1. Sr2Zn2In2Cd3Ga (C2): N12 DOS within ~0.2 eV of E<sub>F</sub> 0.439 states/eV per atom
2. Pt<sub>4</sub>Zn<sub>3</sub>Al (I4/mmm): DFT (LDA) DOS within ~0.2 eV of E<sub>F</sub> 0.209 states/eV per atom
3. YRhC<sub>2</sub> (Amm2), [010] axis strained uniaxially by +2%: OFR2 DOS within ~0.2 eV of E<sub>F</sub> 0.205 states/eV per atom, Fermi velocity averaged over the Fermi surface 3.532 10⁵ m/s, ΔE vs. the undeformed cell 3.258 meV atom⁻¹, σ (uniaxial, tension positive) 4.121 GPa
4. CaMgZnAl (F-43m), at a pressure of 3 GPa: LAK DOS within ~0.2 eV of E<sub>F</sub> 0.260 states/eV per atom, Fermi velocity averaged over the Fermi surface 10.39 10⁵ m/s